Calculated properties

- InGaZnO4 in a low-density amorphous state at 5.53 g/cm³, Ga atom (bonded to 4 O at 1.82 to 1.89 Å), defect-free, quenched sample 7: r2SCAN (remark: such values missed their lab check; a learned potential made the glass) nuclear quadrupole coupling constant C_Q of ⁷¹Ga 14.0 MHz, asymmetry parameter of the nuclear quadrupole interaction 0.61